CH3CH2I* → C2H5* + I* on Ru(0001) at a MeCp precoverage of 1.9 nm⁻², 1.59 nm² cell / harmonic transition-state theory on rev-vdW-DF2 (remark: this method missed its lab check on clean surfaces' barriers; further bonds break past the saddle) / log10 of the forward rate constant in s⁻¹ (200 °C): 12.2 / log10 of the forward rate constant in s⁻¹ (300 °C): 12.3 / log10 of the forward rate constant in s⁻¹ (400 °C): 12.4 / log10 of the backward rate constant in s⁻¹ (300 °C, per site at unit coverages): -1.9
atomic I adsorbed on Al/Cu-terminated θ-CuAl2(101) / rev-vdW-DF2 (remark: this method missed its lab check) / adsorption energy (negative if bound): -2.86 eV / formation energy (against HI(g) and H2(g)): -1.73 eV
diamond cubic silicon, sulfur–selenium defect pair (S(Si)–Se(Si)), charge +1, spin 1/2, about C3v symmetry, nucleus: Si with 3 Si at 2.33 to 2.35 Å and 1 Se at 2.41 Å, 4.77 Å from the atom with the most spin, mean of 3 alike / r2SCAN on HSE06 geometries (remark: probably depends on the cell's size; sensitive to the k-mesh; the isotropic part lacks core polarization) / isotropic ²⁹Si hyperfine coupling a: -15.2 MHz / axial ²⁹Si hyperfine coupling b (A∥ = a + 2b): -4.82 MHz
a-Si3N4 with 4.3 NH2/nm² and 4.3 NH/nm², etch step (*N)2Si(OH)2 + H2O(g) → (*N)Si(OH)3 + *NH (H2O breaking the Si-N back bond, with a neighbouring group of the surface as the proton's relay; once the site has reacted with 1 H2O), at the Si that starts bonded to O at 1.65, O at 1.66, N at 1.74 and N at 1.74 Å, whose 1.74 Å bond breaks, 1.16 nm² cell / RPBE//r2SCAN+rVV10 (remark: r2SCAN+rVV10 missed its lab check on barriers; its edge-sharing tetrahedra may be unusually reactive; one patch of a glass that a learned potential made; one site of one small amorphous model; the surface is metastable, as it has a lower form) / activation barrier (from the adsorbed state): 1.14 eV / transition-state energy (relative to the separated reactants): 0.95 eV / reverse barrier: 1.60 eV / overall barrier (largest rise from any state to a later one): 1.14 eV
glassy La2Si2O7, reaction La-O + HCl → La-Cl + H-O of one molecule with one La-O bond, mean over 3 typical bonds / r2SCAN+rVV10 (remark: this method missed its lab check on reaction energies; a learned potential made the glass; the search is unsure in glasses with a metal; at some sites the attacked bond doesn't fully break; at some sites it includes a lasting rearrangement of the glass) / reaction energy (from the free gas and the empty glass, negative if favourable): -0.15 eV
amorphous Ga-Zn oxide (Ga:Zn = 5:1), O atom (bonded to 2 Ga and 1 Zn; 3.84 Å from the defect) at an O vacancy holding two H (charge +2; as one H on metal and a hydroxyl; the missing O was bonded to 3 Ga; nearest metals Ga at 1.8 Å, Ga at 2.0 Å, Ga at 2.2 Å, Ga at 3.1 Å and Zn at 3.6 Å) / r2SCAN (remark: not checked against measurements; a learned potential made the glass; without the cell's charged background, about 0.2 eV higher per unit of positive charge; with the core hole its sign may differ) / initial-state O 1s binding-energy shift (relative to its element's mean in the defect-free film): 0.27 eV / initial-state O 1s binding-energy shift (relative to the same atom without the defect): 0.31 eV
clean Co(0001), ordered monolayer of the carboxylic acid C11H5F17O2 (R-COOH → RCOO* + ½ H2, R = 1H,1H,2H,2H-perfluorodecyl), 2.72 molecules per nm², 1 per cell / optB88-vdW on rev-vdW-DF2 geometries (remark: not checked against measurements) / reaction energy per molecule (from the uncoated surface and the gas, negative if favourable): -2.06 eV
interstitial H in amorphous In2O3 (in cells of 150 atoms), mean over sites / HISS (remark: a learned potential made the glass; not checked against measurements; some of its traps are shallow in r2SCAN, and may ionise in a larger cell) / transition level below conduction band (+1/-1): -1.02 eV / transition level below conduction band (+1/-1, after any downhill hop at each charge): -1.06 eV
ordered In0.25Al0.75P [P-43m], indium-site titanium, an ordered alloy / HSE06 (remark: less sure for a partly filled d or f shell; the host's gap may be too narrow; this method missed its lab check) / transition level above valence band (+1/0): 0.88 eV / transition level below conduction band (+1/0): 1.52 eV / transition level above valence band (0/-1): 1.96 eV / transition level below conduction band (0/-1): 0.44 eV
ZrSSe (Se-Zr-S from the bottom) on GaSe bilayer in AbbA AcB stacking, sites lettered from the bottom, anions in capitals, strained to a common lattice / rev-vdW-DF2 (remark: not checked against measurements) / electrostatic potential step (vacuum above minus below): -96.4 mV
theta-Al2O3 [C2/m], F on O's site next to interstitial H, charge -1, spin 1/2, on the O site with 3 Al at a mean 1.83 Å, about C1 symmetry, nucleus: Al with 4 O at 1.78 to 1.83 Å, 2.61 Å from the atom with the most spin / r2SCAN on HSE06 geometries (remark: this charge is never the stable one; the isotropic part lacks core polarization) / isotropic ²⁷Al hyperfine coupling a: 185 MHz / axial ²⁷Al hyperfine coupling b (A∥ = a + 2b): 14.8 MHz
Si DB backed by three Si atoms near the Si(001)/HfO2 interface, 0.7 Å into the Si from interface 2, the lower (001) face of Si against HfO2, total charge 0, reaction: among the atoms of Si-H + HCl, a step that breaks Si-H, O-H and Hf-Cl and forms Si-Cl, Hf-Cl, Hf-H and H-H / r2SCAN + harmonic transition-state theory (remark: one path at one site in one model; a more direct path may be much lower; only H's modes are counted; no tunnelling; not checked against measurements) / kinetic isotope effect on the forward rate, hydrogen over deuterium (at 125 °C): 3.5 / kinetic isotope effect on the forward rate, hydrogen over deuterium (at 400 °C): 2.2 / kinetic isotope effect on the reverse rate, hydrogen over deuterium (at 125 °C): 3.3 / kinetic isotope effect on the reverse rate, hydrogen over deuterium (at 400 °C): 2.3
SiHMe3 adsorbed on aminated monoclinic HfO2(001), with 3.8 bridging NH2 and 3.8 bridging OH per nm², coverage 0.95 per nm², intact / ωB97M-V//r2SCAN+rVV10 (remark: not checked against measurements; the surface is metastable, as it has a lower form) / adsorption energy (negative if bound): -0.65 eV
InAs (space group F-43m) doped with Sb to 1.1×10²¹ cm⁻³ (6.25% substitution of As), periodic array of neutral dopants, at the undoped r2SCAN+rVV10 lattice, no spin-orbit coupling / HSE06 on r2SCAN geometries (remark: not checked against measurements) / dopant scattering potential for electrons (rms matrix element times cell volume, between states 1.03 Å⁻¹ apart and 1.19 eV from the band edge): 48 eV Å³
reaction AlH3(N(CH3)3)* → AlH2(N(CH3)3)* + H* on Rh(111) precovered with 11.9 Al per nm², 1.01 nm² cell / harmonic transition-state theory on optB88-vdW//rev-vdW-DF2 (remark: the same calculation in rev-vdW-DF2 missed its lab check on clean surfaces' barriers; the barrier may be too high, as the path starts above the reactants' lowest state; the surface itself rearranges; the layer rearranges into a higher form than its reference, and a lower one may exist; the search may have missed a lower arrangement of the layer; may be too fast, as any rise to the separated fragments isn't counted) / log10 of the forward rate constant in s⁻¹ (200 °C): 4.8 / log10 of the forward rate constant in s⁻¹ (300 °C): 6.2 / log10 of the forward rate constant in s⁻¹ (400 °C): 7.3 / log10 of the reaction probability per collision from the gas (300 °C): 0.0
reaction MoHCp2Cl* → MoCp2Cl* + H* on Mo(110) / r2SCAN+rVV10//rev-vdW-DF2 (remark: the same calculation in rev-vdW-DF2 missed its lab check; an adsorbate's ring lies on the surface, and has nearly left its metal) / activation barrier from the adsorbed reactant: 0.24 eV
polar o-HfO2 with 6.25% of the cations replaced by Ba and 3.12% of the O sites left vacant as compensation, clamped to the polar phase's (111) plane at 0% biaxial strain, in its own lowest orientation, one quasi-random Hf30Ba2O62 cell / r2SCAN (remark: not checked against measurements) / shortest edge of the pseudocubic cell: 5.028 Å / middle edge of the pseudocubic cell: 5.119 Å / longest edge of the pseudocubic cell: 5.296 Å
h-BN [P63/mmc], Al on B's site next to N on B's site, at the measured lattice, charge +2 / r2SCAN (remark: such values missed their lab check, which had only other elements) / initial-state B 1s binding-energy shift from the perfect crystal (one atom 2.2 Å from the defect's centre): 2.21 eV / initial-state B 1s binding-energy shift from the perfect crystal (one atom 2.3 Å from the defect's centre): 2.64 eV / initial-state B 1s binding-energy shift from the perfect crystal (mean over 2 atoms 3.1 Å from the defect's centre): 1.19 eV / initial-state B 1s binding-energy shift from the perfect crystal (one atom 3.4 Å from the defect's centre): 1.02 eV / initial-state B 1s binding-energy shift from the perfect crystal (one atom 3.7 Å from the defect's centre, the lower in value of 2 sorts there): 2.44 eV / initial-state B 1s binding-energy shift from the perfect crystal (one atom 3.7 Å from the defect's centre, the higher in value of 2 sorts there): 2.54 eV
[Ba(C6H5O2)(H2O)8]⁺ in aqueous solution, capped square antiprismatic, singlet, ligand bound by 1 phenolic O, protonated at phenolic O; ligand, in any protonation state: catecholate / B3LYP-D4/C-PCM with no outer waters / O-H bond length of the most positive H: 0.970 Å / zero-point energy: 747.9 kJ/mol / coordination number of Ba: 9
dissociation of adsorbed CH3CH2O into adsorbed CH3CHO and H on Pt(111) / harmonic transition-state theory on optB88-vdW//rev-vdW-DF2 (remark: the same calculation in rev-vdW-DF2 missed its lab check on barriers) / log10 of the forward rate constant in s⁻¹ (200 °C): 12.4 / log10 of the forward rate constant in s⁻¹ (300 °C): 12.5 / log10 of the forward rate constant in s⁻¹ (400 °C): 12.6 / log10 of the backward rate constant in s⁻¹ (300 °C, per site at unit coverages): 8.9
gas-phase ligand exchange SnCl2 + SiH3N(CH3)2 → Sn(N(CH3)2)Cl + SiH3Cl / PBE0-D3(BJ)//ωB97X-D3(BJ) (remark: not checked against measurements) / reaction enthalpy at 298 K: 30.8 kJ/mol
gaseous SeH(NEt2), name: (diethylamido)hydridoselenium / binary-encounter-Bethe (BEB) theory on G0W0 levels//ωB97X-D3(BJ) (remark: this method missed its lab check) / peak total electron-impact ionization cross section: 19.2 Å²
4H-SiC(000-1), with one H on each top C atom, etch step H(g) → H (on the site's own C), with the surface's Si-C (the named bond) parted, which frees CH4 (the first reaction of H• near the C-Si back bond of (*Si)CH3; once the site has reacted with 2 H2), 0.98 nm² cell / HSE06-D3(BJ)//r2SCAN+rVV10 (remark: on the hexagonally stacked one of this polytype's two terraces) / calculated gap of the thin slab with its surface states (before the step): 3.47 eV / highest occupied level of the slab (before the step, relative to vacuum): -4.69 eV / lowest unoccupied level of the slab (before the step, relative to vacuum): -1.22 eV / calculated gap of the thin slab with its surface states (at the transition state): 2.11 eV / calculated gap of the thin slab with its surface states (with the products adsorbed): 1.39 eV
reaction AlH(EtCp)* → AlH* + (EtCp)* on Al-terminated NiAl(100) / harmonic transition-state theory on RPBE//rev-vdW-DF2 (remark: an adsorbate's ring lies on the surface, and has nearly left its metal; the barrier may be far too high, as the path may not begin at the reactant's lowest pose; no saddle, as the path falls straight to the products) / log10 of the forward rate constant in s⁻¹ (200 °C): 8.4 / log10 of the forward rate constant in s⁻¹ (300 °C): 9.4 / log10 of the forward rate constant in s⁻¹ (400 °C): 10.0
α-cristobalite SiO2(101) with 4.9 single silanols per nm², Cl atom (in Cl3HW; bonded to W; Cl-W 2.32 Å; one of 2 alike) of the adsorbed product of the step O-WCl4* + AlHMe2 → O-WHCl3* + AlMe2Cl (earlier: WCl5 binds at O-H and loses Cl as HCl), coverage 0.61 per nm² / r2SCAN ΔSCF on r2SCAN+rVV10 geometries (remark: not checked against measurements; the product may have lower forms) / core-level Cl 2p3/2 binding-energy shift (relative to Cl bonded to H in gaseous HCl): -3.25 eV / initial-state part of the Cl 2p3/2 shift (relative to Cl bonded to H in gaseous HCl): -0.78 eV / final-state (screening) part of the Cl 2p3/2 shift (relative to Cl bonded to H in gaseous HCl): -2.47 eV
SiHI2 adsorbed on Si-terminated tetragonal MoSi2(112) precovered with 2.4 (CH3)3CN per nm², 1.65 nm² cell / r2SCAN+rVV10//rev-vdW-DF2 (remark: the same calculation in rev-vdW-DF2 missed its lab check on clean surfaces; an adsorbed state may be short-lived; the clean surface's cell may differ in width) / change in adsorption energy from the clean surface (positive if weaker): 0.41 eV
NbB2 (niobium diboride) [P6/mmm], niobium-site sodium / PBEsol on r2SCAN geometries (remark: not checked against measurements) / solution energy (against bulk Na and bulk Nb): 2.14 eV
complexation reaction [TeO(OH)2(H2O)2] + C2H4O2 → [Te(C2H3O2)(OH)3(H2O)2] in water, ligand, in any protonation state: acetate / r2SCAN-D4/SMD//B3LYP-D4 with 12 explicit outer waters (remark: not checked against measurements, and ωB97M-V/SMD's mean absolute error on binding constants is 2.5 log units) / log10 of the equilibrium constant at 25 °C: 2.0
N vacancy near the SiO2/GaN interface, polar faces of GaN, 0.7 Å into the GaN from interface 2, the N face, (000-1), of GaN against SiO2, at a site bonded to 3 Ga + 1 Si / HSE06 (remark: one site in one model; the defect moves or rebonds away from this site; this method missed its lab check) / isotropic Ga-69 hyperfine coupling of the atom with the most spin (charge state +2): 1356.0 MHz
wet-etch step in which H3PO4 cleaves the Si-O bond of Si(CF3)(OH)2-OSiH3, a cluster representing a low-κ film or a silane monolayer, in aqueous solution, 3 further explicit waters, etchant at 1 mol/L, an alternative to the lowest path found, associative path / ωB97M-V/C-PCM//B3LYP-D4 (remark: this method missed its lab check) / Gibbs energy barrier at 25 °C (largest rise from the reactants or any minimum reached first): 46.7 kJ/mol
a-GaZnO (Ga:Zn = 1:5), H atom (of a hydroxyl; nearest O at 0.994 and 1.78 Å; its O has Zn at 1.98 Å (which has 4 O), Zn at 2.12 Å (4 O), Zn at 2.25 Å (3 O)) at interstitial H (charge -1; as a hydroxyl; nearest metals Zn at 2.5 Å, Zn at 2.5 Å, Zn at 2.8 Å, Zn at 2.9 Å and Ga at 3.0 Å) / r2SCAN (remark: such values missed their lab check, which had only other elements; a learned potential made the glass; metals trap two of the electrons, and in HSE06 such forms are almost never as stable as charge +1; includes a lasting rearrangement of the glass) / quadrupole coupling C_Q of ²H: 0.212 MHz / field-gradient asymmetry η: 0.02
gaseous BFBr, name: bromofluoroboron / binary-encounter-Bethe (BEB) theory on G0W0 levels//ωB97X-D3(BJ) (remark: not checked against measurements) / total electron-impact ionization cross section at 70 eV: 6.82 Å² / total electron-impact ionization cross section at 100 eV: 6.63 Å² / total electron-impact ionization cross section at 200 eV: 5.29 Å² / total electron-impact ionization cross section at 500 eV: 3.14 Å² / total electron-impact ionization cross section at 1000 eV: 1.91 Å²